Calculated properties

With GGA-PBEsol, we obtain for ZnMoPt6 (No. 123) a volume per atom of 14.8 Å³/atom.